Relaxed structures from a DFT study of S on Sb's site at the Sb core of the 90° Shockley partial in GaSb (F-43m)

They can include metastable forms and reference structures, such as a clean host or a free molecule. Learned potentials proposed many of the starting structures, and made any amorphous part.

The defect in the dipole's cell (Ga288SSb287), relaxed in r2SCAN:
576
Lattice="21.2393 -21.3152 0.0118 23.7565 21.3152 -0.032 0 0 17.3492" pbc="T T T"
Ga 24.593 -17.306 0.007
Sb 24.483 -14.649 0.007
Ga 19.472 -13.755 0.006
Ga 26.95 -13.713 0.004
Sb 11.874 -11.121 0.011
Sb 19.438 -11.092 0.007
Sb 26.916 -11.072 0.005
Ga 21.948 -10.207 0.007
Sb 29.422 -7.56 0.008
Sb 21.982 -7.548 0.013
Ga 16.979 -6.652 0.002
Ga 24.488 -6.654 0.011
Ga 31.91 -6.699 0.029
Ga 9.307 -6.626 0.011
Sb 31.943 -4.061 0.03
Sb 9.216 -3.958 0.014
Sb 17.103 -3.988 0
Sb 24.604 -3.997 0.02
Ga 4.152 -3.105 0.009
Ga 19.655 -3.111 0.01
Ga 27.109 -3.093 0.012
Sb 20.01 -0.462 0.012
Sb 27.446 -0.45 0.006
Ga 1.23 0.45 0.019
Ga 22.525 0.453 0.001
Sb 30.41 3.042 0.003
Sb 22.855 3.101 0.009
Sb 15.518 3.234 0.004
Ga 33.026 3.812 0.026
Ga 25.382 4.003 0.011
Ga 17.997 4.054 0.007
Sb 33.092 6.534 -0.003
Sb 18.068 6.688 0.006
Sb 25.502 6.663 0.005
Ga 28.024 7.545 0.009
Ga 35.609 7.491 -0.022
Ga 20.554 7.563 0.001
Sb 20.577 10.211 -0.003
Sb 28.064 10.21 -0.002
Ga 15.601 11.075 0.007
Ga 23.064 11.106 -0.01
Ga 30.585 11.087 0.004
Sb 15.568 13.717 0.027
Sb 23.026 13.764 -0.021
Sb 30.56 13.76 -0.012
Ga 25.519 14.655 -0.02
Sb 3.773 -0.447 0.09
Ga 8.599 0.434 0.077
Ga 34.43 -3.261 0.162
Ga 14.951 0.673 0.344
Sb 34.871 -0.674 0.549
Ga 12.66 0.663 1.343
Sb 37.522 -0.648 1.872
Sb 13.229 -3.864 2.004
Sb 11.876 3.155 2.026
Ga 13.173 -6.556 2.093
Ga 37.987 -3.246 2.134
Ga 15.858 -3.047 2.148
Sb 31.015 -0.479 2.143
Ga 42.5 0.467 2.102
Ga 36.914 3.843 2.144
Ga 7.03 4.058 2.121
Ga 14.288 4.149 2.137
Sb 36.874 6.554 2.143
Ga 9.415 7.594 2.102
Ga 21.764 14.636 2.146
Sb 21.654 17.29 2.128
Ga 24.123 18.194 2.132
Sb 23.767 20.853 2.136
Sb 18.375 -18.197 2.155
Ga 20.866 -17.296 2.168
Sb 20.744 -14.642 2.17
Sb 28.185 -14.618 2.154
Ga 15.645 -13.805 2.17
Ga 23.237 -13.755 2.171
Sb 15.645 -11.115 2.166
Sb 23.196 -11.099 2.173
Sb 30.624 -11.094 2.15
Ga 33.125 -10.282 2.165
Ga 10.621 -10.177 2.183
Ga 18.169 -10.213 2.178
Ga 25.686 -10.199 2.177
Sb 33.111 -7.66 2.172
Sb 10.636 -7.475 2.174
Sb 18.209 -7.539 2.189
Sb 25.712 -7.548 2.179
Ga 20.736 -6.66 2.184
Ga 28.205 -6.665 2.174
Sb 5.46 -3.972 2.187
Sb 20.861 -3.996 2.197
Sb 28.298 -4.011 2.179
Ga 23.387 -3.096 2.187
Ga 30.792 -3.139 2.201
Ga 7.968 -3.024 2.225
Sb 23.69 -0.443 2.195
Ga 18.906 0.444 2.215
Ga 5.083 0.458 2.242
Ga 26.222 0.464 2.161
Sb 4.593 3.103 2.165
Sb 19.15 3.101 2.18
Sb 26.622 3.107 2.18
Ga 21.648 3.996 2.182
Ga 29.193 3.972 2.182
Sb 29.288 6.642 2.176
Sb 21.766 6.654 2.172
Sb 14.348 6.761 2.171
Ga 31.843 7.472 2.182
Ga 16.845 7.568 2.17
Ga 24.265 7.557 2.174
Sb 16.848 10.203 2.17
Sb 24.307 10.219 2.164
Sb 31.872 10.176 2.165
Ga 19.33 11.086 2.164
Ga 26.812 11.113 2.164
Sb 19.29 13.732 2.153
Sb 26.79 13.778 2.154
Ga 29.301 14.674 2.16
Ga 35.586 -6.81 2.255
Sb 35.555 -4.185 2.332
Sb 16.411 -0.43 2.251
Sb 34.269 2.977 2.261
Sb 7.673 -0.359 2.411
Ga 33.489 0.415 2.535
Sb 12.671 -0.379 3.876
Ga 38.649 0.439 4.128
Ga 12.079 -2.978 4.227
Sb 41.227 -0.466 4.211
Ga 10.673 4.108 4.226
Sb 22.12 -18.203 4.337
Ga 24.598 -17.304 4.345
Sb 16.963 -14.656 4.332
Sb 24.475 -14.654 4.341
Ga 19.474 -13.764 4.338
Ga 26.954 -13.765 4.338
Sb 11.88 -11.116 4.347
Sb 19.443 -11.102 4.34
Sb 26.902 -11.119 4.34
Ga 14.39 -10.165 4.325
Ga 21.951 -10.215 4.342
Ga 29.385 -10.249 4.326
Sb 21.987 -7.555 4.346
Sb 29.378 -7.618 4.339
Sb 14.41 -7.47 4.302
Ga 31.877 -6.844 4.34
Ga 24.489 -6.655 4.347
Sb 31.87 -4.229 4.341
Sb 39.212 -4.065 4.322
Ga 4.12 -3.118 4.341
Ga 27.113 -3.105 4.347
Sb 3.754 -0.458 4.341
Sb 27.375 -0.451 4.349
Ga 29.87 0.434 4.308
Ga 1.242 0.459 4.309
Sb 15.435 3.105 4.284
Sb 38.312 3.084 4.291
Sb 8.203 3.228 4.324
Ga 17.923 3.985 4.34
Ga 25.392 4.007 4.349
Ga 40.832 3.998 4.287
Sb 18.034 6.641 4.339
Sb 10.652 6.738 4.257
Sb 25.516 6.672 4.341
Ga 20.526 7.529 4.338
Ga 35.624 7.497 4.324
Ga 13.127 7.601 4.341
Ga 28.04 7.562 4.339
Sb 13.117 10.223 4.345
Sb 20.561 10.182 4.328
Sb 28.089 10.235 4.331
Ga 23.048 11.09 4.33
Ga 30.619 11.123 4.33
Sb 23.013 13.749 4.317
Sb 30.626 13.818 4.321
Ga 18.052 14.601 4.326
Ga 25.504 14.641 4.317
Sb 25.389 17.299 4.303
Ga 20.408 18.199 4.288
Ga 16.956 -6.611 4.356
Ga 9.39 -6.508 4.352
Sb 24.608 -3.999 4.35
Sb 17.045 -3.938 4.37
Sb 9.415 -3.794 4.355
Ga 19.619 -3.088 4.363
Sb 19.977 -0.439 4.447
Ga 15.156 0.431 4.401
Ga 22.522 0.453 4.401
Sb 22.865 3.104 4.353
Sb 30.426 3.057 4.374
Ga 33.049 3.881 4.44
Sb 33.09 6.578 4.392
Ga 15.621 11.028 4.356
Sb 15.605 13.652 4.38
Ga 34.287 -3.297 4.498
Ga 8.788 0.661 4.684
Sb 33.791 -0.706 5
Ga 11.07 0.65 5.695
Sb 31.183 -0.662 6.32
Sb 37.692 -0.505 6.371
Ga 42.49 0.454 6.39
Sb 11.819 3.141 6.376
Ga 9.425 7.579 6.446
Sb 23.8 20.869 6.447
Sb 18.355 -18.207 6.495
Ga 20.852 -17.309 6.506
Sb 20.735 -14.651 6.511
Sb 28.183 -14.609 6.524
Ga 23.231 -13.766 6.513
Ga 15.7 -13.748 6.501
Sb 15.673 -11.076 6.49
Sb 23.188 -11.108 6.515
Sb 30.628 -11.099 6.493
Ga 10.624 -10.178 6.518
Ga 18.194 -10.198 6.508
Ga 25.678 -10.215 6.508
Ga 33.116 -10.246 6.525
Sb 25.699 -7.564 6.517
Sb 33.108 -7.621 6.535
Sb 10.635 -7.479 6.519
Sb 18.231 -7.534 6.507
Ga 20.755 -6.656 6.515
Ga 28.194 -6.702 6.513
Ga 13.17 -6.559 6.492
Sb 28.259 -4.059 6.522
Sb 5.432 -4.004 6.5
Sb 20.883 -3.997 6.516
Sb 13.218 -3.865 6.483
Ga 30.751 -3.261 6.498
Ga 37.966 -3.171 6.474
Ga 7.928 -3.051 6.502
Ga 23.411 -3.098 6.525
Sb 23.763 -0.45 6.549
Ga 4.854 0.454 6.548
Sb 4.59 3.116 6.505
Sb 19.122 3.094 6.517
Sb 26.623 3.118 6.526
Ga 14.303 4.009 6.47
Ga 21.635 3.985 6.515
Ga 29.177 3.996 6.518
Ga 37.037 3.978 6.503
Ga 7.04 4.07 6.519
Sb 21.757 6.648 6.509
Sb 36.949 6.648 6.489
Sb 14.326 6.66 6.493
Sb 29.283 6.662 6.516
Ga 16.817 7.522 6.511
Ga 24.261 7.546 6.507
Ga 31.826 7.518 6.541
Sb 16.844 10.162 6.524
Sb 24.301 10.208 6.499
Sb 31.864 10.206 6.512
Ga 19.326 11.058 6.495
Ga 26.808 11.096 6.498
Sb 19.3 13.705 6.48
Sb 26.777 13.76 6.486
Ga 21.766 14.642 6.482
Ga 29.285 14.648 6.481
Sb 21.661 17.301 6.462
Ga 24.132 18.206 6.47
Ga 35.601 -6.814 6.552
Sb 35.576 -4.189 6.592
Ga 15.812 -3.008 6.563
Sb 7.335 -0.433 6.61
Ga 18.675 0.45 6.606
Ga 26.279 0.472 6.55
Sb 34.52 3.05 6.604
Sb 16.071 -0.347 6.75
Ga 35.261 0.479 6.836
Sb 11.066 -0.411 8.206
Ga 38.907 0.426 8.51
Sb 14.446 -7.519 8.639
Sb 39.221 -4.104 8.615
Ga 11.715 -3.007 8.553
Sb 41.393 -0.468 8.599
Ga 40.839 4.012 8.648
Ga 10.686 4.092 8.562
Sb 10.643 6.721 8.616
Ga 18.06 14.572 8.641
Sb 25.41 17.317 8.643
Ga 20.413 18.182 8.632
Sb 22.116 -18.206 8.678
Ga 24.593 -17.306 8.682
Sb 16.971 -14.642 8.676
Sb 24.484 -14.648 8.683
Ga 19.479 -13.75 8.683
Ga 26.951 -13.712 8.68
Sb 11.882 -11.108 8.69
Sb 19.444 -11.086 8.684
Sb 26.919 -11.069 8.681
Ga 14.404 -10.2 8.665
Ga 21.954 -10.202 8.685
Ga 29.412 -10.198 8.662
Sb 29.43 -7.553 8.682
Sb 21.99 -7.541 8.69
Ga 31.923 -6.69 8.7
Ga 9.306 -6.625 8.687
Ga 16.984 -6.647 8.679
Ga 24.499 -6.649 8.691
Sb 9.214 -3.957 8.689
Sb 17.109 -3.984 8.678
Sb 24.624 -3.988 8.698
Sb 31.973 -4.043 8.705
Ga 4.151 -3.104 8.683
Ga 19.662 -3.106 8.691
Ga 27.139 -3.094 8.698
Sb 20.026 -0.458 8.697
Sb 27.593 -0.456 8.65
Ga 30.196 0.44 8.653
Ga 1.227 0.45 8.695
Ga 22.551 0.451 8.702
Sb 8.265 3.113 8.659
Sb 22.859 3.102 8.688
Sb 30.482 3.086 8.662
Sb 38.346 3.052 8.657
Sb 15.516 3.235 8.681
Ga 25.385 4.004 8.693
Ga 17.994 4.057 8.684
Sb 33.107 6.565 8.698
Sb 18.065 6.691 8.684
Sb 25.502 6.664 8.683
Ga 28.026 7.541 8.687
Ga 35.628 7.508 8.661
Ga 13.127 7.57 8.658
Ga 20.551 7.566 8.676
Sb 13.118 10.2 8.671
Sb 20.575 10.213 8.672
Sb 28.064 10.208 8.673
Ga 15.611 11.042 8.69
Ga 23.062 11.109 8.665
Ga 30.582 11.092 8.678
Sb 15.59 13.674 8.715
Sb 23.025 13.766 8.654
Sb 30.558 13.764 8.662
Ga 25.517 14.658 8.655
Ga 34.487 -3.285 8.802
Sb 3.771 -0.446 8.765
Ga 8.595 0.434 8.752
Ga 33.095 3.856 8.751
Ga 14.944 0.674 9.02
Sb 35.021 -0.705 9.225
Ga 12.655 0.663 10.019
Sb 37.628 -0.666 10.539
Sb 13.229 -3.862 10.679
Sb 11.873 3.155 10.703
Sb 18.382 -18.196 10.838
Ga 20.872 -17.293 10.848
Sb 20.748 -14.639 10.848
Sb 28.188 -14.611 10.831
Ga 15.651 -13.805 10.846
Ga 23.242 -13.75 10.849
Sb 15.65 -11.113 10.842
Sb 23.204 -11.093 10.85
Sb 30.626 -11.081 10.83
Ga 33.12 -10.252 10.85
Ga 13.174 -6.554 10.769
Ga 38.023 -3.273 10.799
Ga 15.858 -3.047 10.823
Ga 42.509 0.468 10.795
Sb 4.593 3.106 10.841
Sb 26.645 3.103 10.849
Ga 36.93 3.835 10.829
Ga 7.03 4.063 10.797
Ga 14.286 4.149 10.813
Sb 36.883 6.55 10.821
Sb 29.298 6.632 10.846
Sb 21.764 6.658 10.846
Sb 14.349 6.76 10.849
Ga 9.416 7.604 10.78
Ga 24.263 7.56 10.848
Sb 24.306 10.221 10.838
Sb 31.869 10.193 10.843
Ga 19.331 11.086 10.84
Ga 26.811 11.114 10.838
Sb 19.292 13.732 10.829
Sb 26.789 13.779 10.828
Ga 21.766 14.636 10.824
Ga 29.299 14.678 10.835
Sb 21.654 17.29 10.806
Ga 24.123 18.195 10.81
Sb 23.774 20.855 10.821
Ga 10.623 -10.173 10.862
Ga 18.173 -10.21 10.855
Ga 25.694 -10.191 10.854
Sb 33.107 -7.62 10.866
Sb 10.636 -7.472 10.85
Sb 18.216 -7.535 10.865
Sb 25.727 -7.539 10.858
Ga 35.597 -6.824 10.92
Ga 20.745 -6.654 10.861
Ga 28.221 -6.652 10.853
Sb 5.457 -3.97 10.863
Sb 20.879 -3.99 10.873
Sb 28.324 -3.999 10.867
Ga 23.412 -3.089 10.869
Ga 30.823 -3.133 10.886
Ga 7.966 -3.023 10.901
Sb 31.154 -0.49 10.938
Sb 16.409 -0.429 10.923
Sb 23.779 -0.442 10.867
Ga 18.901 0.446 10.888
Ga 26.359 0.447 10.852
Ga 5.08 0.46 10.919
Sb 19.149 3.103 10.854
Ga 21.646 4 10.856
Ga 29.214 3.953 10.865
Ga 31.84 7.496 10.865
Ga 16.845 7.564 10.853
Sb 16.852 10.198 10.862
Sb 35.591 -4.202 10.985
Sb 34.306 2.927 10.974
Sb 7.67 -0.358 11.088
Ga 33.666 0.301 11.234
Sb 12.668 -0.38 12.549
Ga 38.635 0.418 12.841
Ga 12.078 -2.977 12.901
Sb 41.223 -0.468 12.9
Ga 10.672 4.112 12.901
Sb 10.653 6.742 12.932
Sb 22.127 -18.197 13.016
Ga 24.605 -17.294 13.022
Sb 16.963 -14.661 13.009
Sb 24.487 -14.641 13.017
Ga 19.474 -13.763 13.015
Ga 26.966 -13.74 13.015
Sb 11.882 -11.12 13.022
Sb 19.446 -11.101 13.016
Sb 26.927 -11.088 13.017
Ga 14.39 -10.167 13
Ga 21.955 -10.21 13.018
Ga 29.41 -10.193 13.004
Sb 21.997 -7.55 13.022
Sb 14.411 -7.471 12.976
Sb 29.427 -7.549 13.022
Ga 31.92 -6.693 13.032
Ga 16.956 -6.611 13.029
Ga 24.502 -6.645 13.025
Ga 9.389 -6.506 13.027
Sb 39.217 -4.074 13.007
Sb 24.636 -3.99 13.03
Sb 17.048 -3.937 13.042
Sb 9.413 -3.793 13.03
Ga 4.117 -3.117 13.018
Ga 19.622 -3.087 13.032
Ga 27.147 -3.087 13.047
Sb 3.753 -0.456 13.021
Ga 1.243 0.462 12.995
Ga 22.54 0.451 13.048
Sb 15.436 3.103 12.957
Sb 22.871 3.103 13.019
Sb 38.317 3.066 12.975
Sb 8.203 3.23 12.998
Ga 17.923 3.985 13.015
Ga 25.4 4.001 13.018
Ga 40.833 3.994 12.969
Sb 18.036 6.64 13.019
Sb 25.517 6.668 13.009
Ga 20.526 7.532 13.013
Ga 35.625 7.492 12.998
Ga 13.127 7.608 13.015
Ga 28.041 7.557 13.007
Sb 13.116 10.232 13.019
Sb 20.561 10.185 13.005
Sb 28.089 10.231 13
Ga 15.618 11.044 13.039
Ga 23.048 11.092 13.006
Ga 30.614 11.132 13.006
Sb 23.012 13.75 12.995
Sb 30.623 13.825 12.996
Ga 18.054 14.597 13.004
Ga 25.504 14.642 12.993
Sb 25.386 17.299 12.982
Ga 20.409 18.199 12.969
Sb 31.936 -4.05 13.074
Ga 34.385 -3.125 13.097
S 34.614 -0.772 13.104
Sb 19.989 -0.439 13.106
Sb 27.515 -0.447 13.059
Ga 15.152 0.43 13.072
Sb 30.433 3.051 13.061
Ga 33.024 3.891 13.093
Sb 33.091 6.584 13.057
Sb 15.598 13.671 13.068
Ga 30.077 0.39 13.201
Ga 8.788 0.663 13.359
Ga 11.07 0.651 14.369
Sb 11.82 3.142 15.049
Sb 37.622 -0.522 15.067
Ga 42.477 0.451 15.08
Ga 14.305 4.008 15.142
Ga 9.428 7.59 15.119
Sb 21.655 17.302 15.145
Ga 24.127 18.207 15.149
Sb 23.791 20.869 15.129
Sb 18.356 -18.208 15.174
Ga 20.854 -17.306 15.183
Sb 20.738 -14.648 15.186
Sb 28.187 -14.602 15.198
Ga 15.674 -13.778 15.175
Ga 23.235 -13.758 15.188
Sb 15.66 -11.098 15.164
Sb 23.198 -11.098 15.189
Sb 30.633 -11.086 15.166
Ga 10.622 -10.18 15.19
Ga 18.182 -10.211 15.181
Ga 25.689 -10.193 15.182
Ga 33.118 -10.225 15.193
Sb 33.104 -7.596 15.206
Sb 10.635 -7.481 15.192
Sb 18.224 -7.544 15.18
Sb 25.724 -7.54 15.193
Ga 20.749 -6.662 15.186
Ga 35.575 -6.733 15.214
Ga 13.169 -6.56 15.165
Ga 28.219 -6.647 15.193
Sb 5.432 -4.004 15.176
Sb 20.879 -4.002 15.185
Sb 28.329 -4.001 15.214
Sb 13.217 -3.866 15.155
Ga 37.976 -3.166 15.159
Ga 7.928 -3.05 15.177
Ga 23.407 -3.101 15.191
Ga 15.811 -3.009 15.234
Ga 30.795 -3.026 15.23
Sb 23.75 -0.452 15.201
Ga 4.858 0.456 15.225
Ga 26.262 0.464 15.191
Sb 34.441 2.946 15.21
Sb 4.594 3.12 15.18
Sb 19.125 3.09 15.188
Sb 26.62 3.113 15.194
Ga 36.979 3.906 15.167
Ga 21.638 3.984 15.182
Ga 29.174 4.001 15.2
Ga 7.043 4.076 15.194
Sb 21.759 6.646 15.181
Sb 36.919 6.596 15.163
Sb 14.328 6.659 15.163
Sb 29.277 6.665 15.187
Ga 16.816 7.528 15.187
Ga 24.264 7.543 15.178
Ga 31.82 7.52 15.206
Sb 16.842 10.171 15.202
Sb 24.303 10.205 15.172
Sb 31.862 10.207 15.182
Ga 19.326 11.061 15.173
Ga 26.809 11.094 15.17
Sb 19.297 13.707 15.162
Sb 26.778 13.758 15.16
Ga 21.763 14.643 15.16
Ga 29.285 14.649 15.158
Sb 35.549 -4.09 15.263
Sb 31.497 -0.49 15.264
Sb 7.337 -0.433 15.285
Ga 35.042 0.305 15.26
Ga 18.676 0.448 15.266
Sb 16.072 -0.349 15.418
Sb 11.07 -0.411 16.88
Ga 11.717 -3.007 17.226
Ga 29.993 0.392 17.219
Ga 38.84 0.418 17.2
Ga 10.688 4.093 17.235
Sb 16.961 -14.647 17.349
Ga 14.396 -10.209 17.336
Ga 29.407 -10.202 17.336
Sb 14.441 -7.527 17.312
Sb 39.205 -4.099 17.31
Sb 41.342 -0.469 17.273
Sb 38.325 3.048 17.327
Sb 8.267 3.114 17.332
Ga 40.822 4.008 17.317
Sb 10.645 6.722 17.286
Ga 13.131 7.568 17.325
Sb 13.12 10.198 17.33
Ga 18.05 14.578 17.321
Sb 25.411 17.315 17.317
Ga 20.397 18.185 17.312
Sb 22.117 -18.206 17.352
